First-principles data

Formula; Symmetry; System; Method; Remark; Result
rutile tin dioxide; -; defect pair of zinc replacing tin and an interstitial hydrogen atom, in the q = -1 charge state; r²SCAN; -; "2-atom average of the O net atomic charge (Bader) at 3.0 Å from the defect center -1.29 e; Q_O (Bader, single atom at r = 3.1 Å from the defect centre) -1.30 e; Q_Sn (Bader, single atom at r = 3.1 Å from the defect centre) 2.56 e; Q_Sn (Bader, single atom at r = 3.2 Å from the defect centre) 2.58 e; Q_O (Bader, single atom at r = 3.4 Å from the defect centre) -1.30 e; Q_Sn (Bader, single atom at r = 3.8 Å from the defect centre) 2.58 e"
bare a-InGaZnO4 surface; -; N atom (bonded to 2 C and Zr, and to Ga of the surface) of intact adsorbed ZrCp(NMe2)3, adsorbate coverage of 0.86 per nm²; r2SCAN+rVV10; "one small patch, and a learned potential made the glass; at best metastable, as a reacted form is lower"; "shortest N-C bond distance 1.47 Å; length of the longest nitrogen–carbon bond 1.48 Å; N–Zr bond length 2.38 Å; N–Ga bond length to the surface 1.99 Å; height h above the top non-H atom of the adsorbate-free slab -0.1 Å"
gas-phase reaction of Pb(OH) with a free electron to produce Pb and the OH⁻ anion; -; -; ωB97M-V//ωB97X-D3(BJ); "not checked against measurements; an atom's spin-orbit lowering may be too small"; thermodynamic threshold (T = 0 K) 1.13 eV
gaseous SbBr; -; name: antimony monobromide; ωB97M-V without VV10//ωB97X-D3(BJ); -; dipole moment μ 1.86 D
the reaction CH3I* → CH3* + I* on Mo(321); -; -; harmonic transition-state theory on RPBE//rev-vdW-DF2; -; "lg(k_fwd/s⁻¹) at 200 °C 10.1; lg(k_fwd/s⁻¹) at 300 °C 10.6; lg(k_fwd/s⁻¹) at 400 °C 10.9; log10 of the site-normalized backward rate constant in s⁻¹ at unit coverages, 300 °C -8.8; log10 of the reaction probability per incident gas molecule at 300 °C -0.1"
reaction RhCl3* + Al* → RhCl2* + AlCl* on the Rh(111) surface; -; -; r2SCAN+rVV10//rev-vdW-DF2; "this method puts whole depositions too far uphill; the slab's lower magnetic state isn't used"; reaction energy E_rxn, non-interacting separate adsorbates -0.90 eV
amorphous HfO2 with 6.7 OH/nm²; -; "reaction O-H* + HfCp(NMe2)3 → O-Hf(C5H5)(NMe2)2* + HNMe2 (HfCp(NMe2)3 = (cyclopentadienyl)tris(dimethylamido)hafnium) at a full inhibitor layer of ethanethiol (bound by EtSH + OH* → C2H5S* + H2O; 3.3 per nm²), A = 1.19 nm² per cell"; r2SCAN+rVV10; "a surface atom is drawn up, over an unknown barrier; an unconfirmed saddle; one patch of a glass that a learned potential made"; "interatomic distance between the reacting hydrogen and nitrogen atoms at the transition state 1.47 Å; interatomic distance between the reacting hafnium and oxygen atoms at the transition state 2.31 Å; interatomic distance between the reacting oxygen and hydrogen atoms at the transition state 1.09 Å; interatomic distance between the reacting hafnium and nitrogen atoms at the transition state 2.21 Å"
gas-phase dissociative ionization e⁻ + Ir(C5Me5)(cod) → Ir(cod) + C5Me5⁺ + 2 e⁻; -; cod: 1,5-cyclooctadiene; PBE0-D3(BJ)//ωB97X-D3(BJ); not checked against measurements; thermodynamic threshold (T = 0 K) 11.68 eV
ZrO2 with the monoclinic P21/c structure and 3.12% cationic substitution by Ge; -; relaxed lattice parameters and positions (zero stress), one Zr31GeO64 SQS, no configurational averaging; GGA-PBEsol; not checked against measurements; "pseudocubic short-axis length 5.122 Å; middle pseudocubic lattice parameter 5.186 Å; maximum pseudocubic lattice parameter 5.311 Å"
polar orthorhombic (Pca21) HfO2 with Al on 6.25% of the cation sites and compensating vacancies on 1.56% of the O sites; -; (111)-oriented film, ε = -1% (biaxial), one Hf30Al2O63 special quasirandom structure, monodomain, x1 along the long cell axis, x3 along P referenced to fluorite; GGA-PBEsol; not checked against measurements; effective piezoelectric coefficient d33,f of a clamped film along the film normal -4.90 pm/V
bare Co(0001); -; "surface Co atom (bonded to H and 9 Co; level with the adsorbate-free surface's top heavy atom; one of 2 alike) beside reacted SiH(NMe2)3 (split into C6H18N3Si (on Co) and H (on Co)), coverage 1.19 per nm²"; r2SCAN ΔSCF on r2SCAN+rVV10 geometries; "its lab check passed, but had no case like this; other products may be lower; about the mean of a spin-split line"; "XPS chemical shift of Co 2p3/2 from the substrate component -0.05 eV; Co 2p3/2 BE shift from the substrate line (initial-state part only) -0.06 eV; final-state contribution to the Co 2p3/2 core-level shift relative to the substrate peak 0.01 eV"
AlN (aluminum nitride); -; carbon replacing aluminum, charge state +1, free-carrier scattering neglected, defect concentration 1 × 10²⁰ cm⁻³, directionally averaged; HSE06 (partly with r2SCAN force constants) + T-matrix and Boltzmann transport; "the same calculation in r2SCAN missed its lab check on dopants that give free carriers; the defect's scattering is probably a little low"; "relative decrease in lattice thermal conductivity κ_L at 300 K 29 %; thermal resistivity increment ΔW (300 K) 1.2 m K/kW"
polar orthorhombic (Pca21) HfO2 with Sr on 3.12% of the cation sites and compensating vacancies on 1.56% of the O sites; -; (001) film at 0% biaxial strain, one quasi-random Hf31SrO63 cell, single domain, axis 1 the long one and 3 along the polarization as counted from fluorite; r2SCAN+rVV10; -; "clamped-ion contribution to the piezoelectric constant e33 0.58 C/m2; internal-strain part of the piezoelectric stress constant e33 -1.97 C/m2; clamped-ion elastic constant C33 441 GPa"
CH3CH2CH_ad → CH3CH2C_ad + H_ad on δ-Ni2Si (100) (Ni-terminated, axes b < a < c); -; -; r2SCAN+rVV10//rev-vdW-DF2; the same calculation in rev-vdW-DF2 missed its lab check; reaction barrier measured from the adsorbed reactant 0.64 eV
Cu adatom on Ru(2 ML)/Cu(111), pseudomorphic; -; -; GGA-PBEsol; "the same calculation in r2SCAN+rVV10 missed its lab check on metal adatoms; the adatom is partly embedded, or the surface buckles under it; probably depends on the cell's size; the added element's arrangement is assumed"; adatom adsorption energy, E_ads = E(slab+atom) − E(slab) − E(atom) -5.650 eV
the sixth transition state in the aqueous cleavage of the Si-N bond of Si(NH2)3-N(SiH3)2 (a cluster model of silicon nitride) by acid hydrolysis with H3O⁺; -; "3 further explicit waters, etchant at 1 mol/L, associative path; at this point: Si-N breaks"; B3LYP-D4/C-PCM; -; "interatomic distance r(Si-N) for the bond to the departing group 2.546 Å; magnitude of the imaginary vibrational frequency 108 cm^-1"
bare Ru(0001); -; "bis(2,4-dimethylpentadienyl)ruthenium adsorbed on a full inhibitor layer of acetylacetone (enol) (bound by Hacac → C5H7O2* + ½ H2; 2.5 per nm²), less one molecule per cell,, 1.57 nm² cell"; optB88-vdW//r2SCAN+rVV10; not checked against measurements; adsorption energy of the intact molecule, negative when bound -1.20 eV
amorphous form of Ga2O3; -; "O atom (neighbours Ga at 1.85 Å (which has 4 O), Ga at 1.88 Å (4 O), Ga at 2.08 Å (5 O); 2.62 Å from the defect) at an O vacancy holding one H (charge 0; as H on metal; the missing O was bonded to 3 Ga; nearest metals Ga at 1.7 Å, Ga at 1.8 Å, Ga at 2.1 Å, Ga at 3.4 Å and Ga at 3.4 Å)"; r²SCAN; "a learned potential made the glass; this form is never the stable one in HSE06"; "s-orbital spin population in the atom's PAW sphere 0.003 electrons; n_p↑ − n_p↓ within the atomic PAW sphere 0.030 electrons"
an O vacancy in amorphous In-Ga-Zn oxide (In:Ga:Zn = 1:1:2); -; 162-atom sample no. 2; HSE06 (relaxed in HSE06); "a learned potential made the glass; not checked against measurements; the RPA puts such levels lower in energy"; E_C − ε(+2/0) with each charge state at its lowest-energy site -0.15 eV
Al3Ti (titanium trialuminide); I4/mmm, No. 139; aluminum–titanium divacancy, D0₂₂ phase; r2SCAN + transition-state theory with r2SCAN vibrations; "this method missed its lab check on diffusion in compounds; a lower path may exist; uses lower magnetic states in which it wasn't relaxed"; log10 of the defect diffusion coefficient along the c axis in cm²/s at 300 °C -21.2
amorphous indium gallium zinc oxide with an atomic ratio of In:Ga:Zn = 2:1:3; -; "Zn atom (bonded to 5 O; 3.66 Å from the defect) at an O vacancy holding one H (charge -1; as H on metal; the missing O was bonded to 2 In and 2 Zn; nearest metals Zn at 1.9 Å, In at 1.9 Å, Zn at 2.3 Å, In at 2.6 Å and Zn at 3.7 Å)"; LAK on r2SCAN geometries; "such values missed their lab check; a learned potential made the glass; it may ionize in a larger cell; metals trap two of the electrons, and in HSE06 such forms are almost never as stable as charge +1"; C_Q(⁶⁷Zn) 15.1 MHz
α-cristobalite SiO2(101) slab with single (Q3) silanols at a coverage of 4.9 nm⁻²; -; "N atom (in C6H17HfN2O; bonded to 2 C and Hf; one of 2 alike) of the adsorbed product of the step O-Hf(NEtMe)3* + H2O → O-Hf(NEtMe)2(OH)* + HNEtMe (earlier: Hf(NEtMe)4 binds at O-H and loses NEtMe as HNEtMe), adsorbate coverage of 0.61 per nm²"; r2SCAN+rVV10; the product may have lower forms; "shortest N-C bond distance 1.45 Å; length of the longest nitrogen–carbon bond 1.46 Å; N–Hf bond length 2.01 Å; height h above the top non-H atom of the adsorbate-free slab 2.6 Å"
SiBr3CH3 adsorbed on Si-terminated C49-TiSi2(021) (axes a < c < b); -; -; rev-vdW-DF2; -; "ΔE_ZPE,ads 0.01 eV; net charge of the adsorbed species by Bader analysis -0.03 e; work function shift on adsorption at 1 adsorbate per 1.36 nm² 0.00 eV; largest harmonic frequency of the adsorbed species 3035 cm^-1"
O vacancy near the Al2O3/4H-SiC(0001) interface; -; a-Al2O3/4H-SiC(000-1) C-face, interface 2, 5.3 Å into the a-Al2O3, site bonded to 3 Al; HSE; "one site in one model; a metastable level; a lower structure may be missing; this method missed its lab check"; "+2/+1 trap level above the valence band edge of 4H-SiC 2.67 eV; +2/+1 ionization level below the CBM of 4H-SiC 0.46 eV; +2/+1 trap level above the valence band edge of amorphous Al2O3 4.64 eV; trap level (+2/+1) below E_C of a-Al2O3 0.80 eV"